Computed values

Compound  Symmetry  System  Functional  Remark  Result
Y10HfN12  I4mm  -  r2SCAN  -  theoretical density 6.10 g/cc; energy relative to the most stable decomposition products 47 meV atom⁻¹; atomization energy per atom 6.42 eV per atom; electronic DOS g(EF) 0.13 per eV per atom
Sc2RuGa  Fm-3m  -  r2SCAN  -  V/N 17 Å³/atom
Hf3Nb2Sb3  P4/nmm  -  r2SCAN  -  mean specific surface energy of the Wulff polyhedron 0.88 J/m2; percentage of total facet area from the dominant form in the equilibrium morphology 51 %; equilibrium morphology flatness 2.33; crystal elongation from the Wulff construction 1; ECS sphericity 0.79; formation energy E_f of 5 nm NPs -0.305 eV per atom
Ni15Zn12Al2As2  R-3m  -  r2SCAN  -  E_f -0.3 eV per atom
B3C2N5  P3m1  scheme: MBD-FI, parts: layers  HSE06+TS (on r²SCAN+rVV10's structures, with its gain from restacking)  -  HSE06+TS exfoliation energy 98.2 meV/Å²
Mo7Si15O41(BO3)(PO4)  P1  -  r²SCAN+U  the magnetic order is undecided  maximum local magnetic moment 1.08 μ_B; μ0M 0.14 T; lowest energy among non-FM spin configurations, referenced to FM -6.6 meV per magnetic atom
Cs2LiAlAs2  Ibam  (010) facet  r2SCAN  -  ionization potential 1.3 eV
Sr16Co7PdMo8O48  P-1  -  HSE06  the magnetic order is undecided  magnetic moment per atom 0.0 μ_B/atom